Calculated properties

DFT (PBEsol) predicts that Ag2 Au1 In1 (space group Pmmm) has a bulk modulus of 116 GPa. DFT (PBEsol) predicts that Ge1 Pb1 Si8 (space group R3m) has a bulk modulus of 79 GPa. HSE06 hybrid DFT gives Al2 Mo3 Ru3 (space group R32) a bulk modulus of 254 GPa. PET-OMAD-S+D3(BJ) (machine-learned potential) gives Br4 Cs2 I2 Ti1 (space group I4/mmm) a bulk modulus of 17 GPa.